{"formula": "reaction chd* → cyclo[CH2CHCHCHCHCH]* + H* on Ru(0001) precovered with 1.3 PhEt per nm²", "case": "1.59 nm² cell, PhEt: ethylbenzene, chd: 1,3-cyclohexadiene", "xc": "harmonic transition-state theory on r²SCAN+rVV10//rev-vdW-DF2", "remark": "the same calculation in rev-vdW-DF2 missed its lab check on clean surfaces' barriers; may be too fast, as any rise to the separated fragments isn't counted", "log10(k_f/s⁻¹) at 200 °C": 13.0, "log10(k_f/s⁻¹) at 300 °C": 13.1, "log10(k_f/s⁻¹) at 400 °C": 13.1}